Simulation summary

crystal; symmetry; method; remark; bulk over shear modulus; longitudinal sound speed [km/s]; transverse sound speed [km/s]; mean sound speed [km/s]; Debye temperature [K]; minimum lattice thermal conductivity [W/(m K)]
tetragonal Zr₂VMnGe₂; #115; DFT-r2SCAN; metallic, and in good metals electrons carry most of the heat; 1.69; 5.67; 3.26; 3.62; 418; 1.0
tetragonal Er₂Pd₂Pb; #127; DFT-r2SCAN; metallic, and in good metals electrons carry most of the heat; 2.90; 3.45; 1.68; 1.89; 201; 0.49
triclinic Rb₂Al₂O(PO₄)₂; #2; DFT-r2SCAN; -; 1.48; 4.28; 2.55; 2.83; 338; 0.84
RbVBP2O8(OH); P21/c; r²SCAN+U; -; 1.50; 5.23; 3.11; 3.44; 442; 1.2